Computed values

Calculations on the beta-tritin tetranitride(0001) surface in P63/m (5.2 Å film) with HSEsol yield a computed electronic band gap of 0.9 eV. Experiment gives bulk Sn3N4 (γ, spinel, Fd-3m) a band gap of 1.55 eV.
With RPBE, we obtain for ZnSnMg2O4 in Cmmm (remark: doubtful: it includes the strain energy of another functional's geometry) an E_form of -1.5 eV/atom.
With r2SCAN+D3(BJ), we obtain for Br substituting for Se (next to 2 Hf and 1 Pt) in HfPtS2Se2 in Pm (1 in 8) a ΔE_sub of -0.3 eV.
Calculations on the point defect V_{Hf}⁰ in HfSSe in P3m1 (under +1.5% of biaxial strain in the (0001) plane, 27-atom cell) with PBE+D3(BJ) yield an average outward displacement of the defect's nearest neighbors of 0.208 Å and a maximum host-atom displacement of 0.968 Å.
With PBEsol, we obtain for Cd4TeSSe2 in Pm a D_calc of 5.539 g/cm3, a mean NN distance of 2.608 Å, a mean interatomic distance between sulfur and its 4 nearest neighbouring atoms of 2.565 Å and a mean interatomic distance between tellurium and its 4 nearest neighbouring atoms of 2.762 Å.
Calculations on the point defect V_{O}⁰ (3-fold site) in polar orthorhombic zirconium(IV) oxide (24-atom cell, O-rich) with PBE (remark: doubtful: it includes the strain energy of another functional's geometry) yield a formation energy E_f of 6.0 eV.
Calculations on the point defect V_{O}⁰ (next to 1 Si) in Zr2GeSiO8 in I-4 (24-atom cell) with PBEsol yield a maximum host-atom displacement of 0.215 Å.
With r2SCAN+D3(BJ), we obtain for TiZrCa2O6 in I4/m a V/N of 12 Å³ per atom.